First-principles data

With PBEsol+SOC, we obtain for RhNi3 (I4/mmm) a calculated VBM–CBM gap of 0.00 eV.